DFT results

Compound  Symmetry  Theory  Minimum optical phonon frequency ω_min at the Γ point (imaginary modes negative) [1/cm]
NaIBr2  P63/mmc, No. 194  MACE-MPA-0 (machine-learned potential)  14.89